DFT results

Formula, Space group, System, Theory, Remark, Result
K3AuO, Pm-3m, -, r2SCAN, -, electronic dielectric permittivity ε_el (r2SCAN meta-GGA) 4.32
Zr4RuPd, No. 124, -, r2SCAN, -, "degree of current spin polarization (negative when minority-spin dominated) 0.00 %; ω_p,min over all directions 2.39 eV; highest Drude plasma frequency along any direction 2.45 eV; ρλ figure of merit 20.9 10⁻¹⁶ Ω m²; ρλ along the best axis 20.6 10⁻¹⁶ Ω m²; resistivity times electron mean free path along the axis where the product is largest 21.0 10⁻¹⁶ Ω m²"
Sc2AlB6, Pbam, (231) surface, r2SCAN, -, workfunction 4.06 eV
Ce3GeO8, No. 121, (100) surface, r2SCAN, -, surface formation energy 1.08 J/m2
PdS, No. 131, (101) surface, r2SCAN, -, surface formation energy 0.74 J/m2
Bi2Se2S, No. 166, -, "AMSET without the carriers' screening of phonons (r2SCAN's bands fitted to HSE06's, with spin-orbit coupling)", -, "hole mobility at 600 K (AMSET) 31 cm²/(V s); p-type PF_max (AMSET, 600 K) 10.1 μW/(cm K²); S (AMSET, p = 10¹⁹ cm⁻³, T = 600 K) 241 μV K⁻¹; maximum p-type thermoelectric figure of merit at 600 K (assumed κ_L) 0.31; AMSET hole mobility along the second-best axis at 600 K 37 cm²/(V s); polar optical phonon scattering rate of holes in the pure crystal at 600 K 140.8 per ps"
ZrIrAl5, No. 123, -, "Eliashberg theory (on r2SCAN's linear response, with PBEsol's spin-orbit correction)", -, "Sommerfeld coefficient γ (r2SCAN, SOC-corrected where applicable) 7.43 mJ/(mol K²); anisotropic Migdal–Eliashberg critical temperature T_c (r²SCAN, SOC-corrected where applicable) 0.4 K; electron-phonon coupling constant 0.38; isotropic Eliashberg T_c 0.3 K; intrinsic London penetration depth 45 nm; clean-limit coherence length (r2SCAN, with any SOC correction) 2655 nm"
Mg2Pt2Ga, No. 71, -, r2SCAN, -, volume 17.2 Å³/atom
Ba2PdSn6, No. 164, (20-21) surface, r2SCAN, -, workfunction 3.49 eV
LiBaSb, No. 194, (10-11) surface, r2SCAN+rVV10, perhaps lowered by a distortion, surface formation energy 0.67 J/m2
GaSiO3, No. 96, -, r2SCAN, -, volume 13.7 Å³/atom
Ag2ZnSiS4, No. 82, -, Boltzmann equation in r2SCAN+rVV10, -, "r2SCAN BTE coherent share of κ_lat at 300 K 20.13 %; ratio of largest to smallest principal lattice thermal conductivity at 300 K from the phonon Boltzmann equation at the r²SCAN level 1.55; smallest principal value of the lattice thermal conductivity tensor at 300 K from the Boltzmann transport equation with r²SCAN 0.49 W m⁻¹ K⁻¹; mean relative spectral width of the phonon modes at 300 K from Boltzmann transport theory at the r²SCAN level 4.56 %; isotropic average of the lattice thermal conductivity tensor at 300 K (Boltzmann transport, r2SCAN meta-GGA) 0.68 W m⁻¹ K⁻¹"